Simulation summary

[mBJ] LuScTaNbO8 (P2) (remark: doubtful): electron effective mass = 2.90 m_e
[r2SCAN+D3(BJ)] HfZrTiS3Se3 (Cm) (remark: doubtful): electron effective mass = 0.68 m_e
[TASK] 1T-S2Sn: electron effective mass = 0.51 m_e
[TASK] AlNaO6PbSn (R3): electron effective mass = 0.34 m_e
[PBEsol] ordered Na0.5Li2.5TeF (I4/mmm) (remark: doubtful): electron effective mass = 0.46 m_e
[r2SCAN+D3(BJ)-ATM] lithium gold hydride (LiAuH2) (R-3m): electron effective mass = 0.10 m_e
[PBEsol] Y2NiF8 (C2/m) (remark: doubtful): electron effective mass = 6.79 m_e
[PBEsol] ordered Sn0.25Si0.75O2 (P3): electron effective mass = 0.73 m_e
[r2SCAN] ordered Rb0.5Cs0.5Au2As0.75P0.25 (C222) (remark: doubtful): electron effective mass = 0.30 m_e
[PBEsol] Au4ZnHgGe2S8 (Pm): electron effective mass = 0.39 m_e
[HSEsol] LaNa2S4Sb (P2/m) (remark: doubtful): electron effective mass = 0.36 m_e
[HLE16] GeO6Pd2 (C2/m), 2D slab, 2-layer slab: electron effective mass = 1.47 m_e
[vdW-DF] SnO (Pca21), sheet, 1 layer: electron effective mass = 0.72 m_e
[r2SCAN+D3(BJ)] ScGeTaO6 (P42nm): electron effective mass = 1.11 m_e
[r2SCAN] Ba2H2Br3Cl (Pm) (remark: doubtful): electron effective mass = 0.57 m_e
[HSE06] CdInSbSe (R3m): electron effective mass = 0.05 m_e
[PBEsol] GeIKO6 (P312): electron effective mass = 0.63 m_e
[rVV10] Bi2OS2 (C2/m), sheet, 1 layer: electron effective mass = 0.65 m_e
[PBEsol] Al2SeTe2 (I41md) (remark: doubtful): electron effective mass = 0.42 m_e
[r2SCAN+D3(BJ)-ATM+SOC] ISY (Pmmn), 2D slab, 2-layer slab (remark: doubtful): electron effective mass = 0.59 m_e
[HSE06] ordered Cd0.25Zn0.75S0.5Se0.5 (Cm): electron effective mass = 0.15 m_e
[LDA] CaO4Sb2 (C2/m): electron effective mass = 0.83 m_e
[HSE12s] ordered Sr0.5Ca1.5Ge (Pmc21): electron effective mass = 0.23 m_e
[PBEsol+D3] BaCF (C2/m): electron effective mass = 0.88 m_e